Formula	Symmetry	Theory	Remark	Result
CaZn3O4	Amm2	r²SCAN	-	effective mass of electrons 0.26 mₑ
Ga2In2LuN5	Imm2, #44	r²SCAN+D3(BJ)-ATM+SOC	doubtful: it includes the strain energy of another functional's geometry	heat of formation -0.61 eV per atom